1. CdPbSTe [R3m], (11-20) surface, 6.3 Å film: GGA-PBEsol ionization potential (IP) 5.02 eV
2. ordered W0.25Mo0.75N [P-6m2, hexagonal], neutral N-site vacancy (next to 3 Mo and 3 W), 32-atom supercell, elemental reference states: GGA-PBE E_form 1.46 eV
3. Li3AlGa2O6(100) slab [C2/m, monoclinic], 12.6-Å-thick slab: GGA-PBEsol E_vac − E_CBM 5.16 eV
4. ordered Ge0.5Si0.5O2(010) slab [Cmmm, orthorhombic], 15.3-Å-thick slab: PET-OMat-S (machine-learned potential) surface energy γ 0.92 J/m²
5. B1 scandium monosulfide, neutral Sc-site vacancy, 32-site supercell: GGA-PBE mean density of states in a window of roughly ±0.4 eV centred on EF 0.505 states/eV per atom
6. pyrite-type ruthenium ditelluride, neutral O in an interstitial position, Te-rich limit, 24-atom supercell: MACE-MPA-0 (machine-learned potential) E_form 1.27 eV
7. RbKAl2F8 [Cmmm, orthorhombic]: GGA-PBEsol average volume per atom 13.4 A^3/atom
8. FeNiTe2 [P-3m1]: MACE-MPA-0 (machine-learned potential) E_form -0.06 eV atom⁻¹
9. InAlO3 [Imma, orthorhombic]: HSE06@PBE calculated largest spacing between adjacent energy levels near the Fermi level 3.231 eV, calculated energy separation between the highest filled and lowest empty states 3.231 eV
10. Fe4Ni(001) slab [I4/mmm, tetragonal], 14.2-Å-thick slab: GGA-PBE DOS spin polarization near EF -64.02 %, largest on-site spin moment 2.861 Bohr magnetons
11. InGa3As2Sb2 [Pm]: GGA-PBE a-axis length 7.490 angstrom, b-axis length 4.305 angstrom, lattice parameter c 7.499 angstrom
12. alpha-tin monoxide, In-for-Sn substitution, on 1 of 16 sublattice sites: LDA (remark: doubtful: it includes the strain energy of another functional's geometry) energy of substitution 0.36 eV
13. Ca4Al6O13 [I-43m], neutral Ca vacancy, 46-atom cell, from the pure elements: MACE-MPA-0 (machine-learned potential) E_form 7.29 eV
14. Zr3Se2S4, sheet: GGA-PBE E_vac − E_CBM 5.22 eV
15. PdAuSn8 [C222]: GGA-PBE E_form -0.12 eV atom⁻¹
16. 1T-hafnium disulfide [P-3m1, trigonal], two-dimensional (2D) nanosheet, 3-layer slab: r²SCAN ionization potential (IP) 6.69 eV